Calculated properties

We ran r2SCAN on AlSb [No. 216] (in tension along [100], other stresses relaxed) and found that its shortest Al-Sb distance (among the unstrained crystal's neighbours, at the highest stress) is 2.89 Å and its longest Al-Sb distance (among the unstrained crystal's neighbours, at the highest stress) is 2.89 Å.